First-principles data

crystal & space group & case & method & theoretical bandgap [eV] \\
\hline
WGe5C6 & C222 & at 3 GPa & HSE06 & 0.00 \\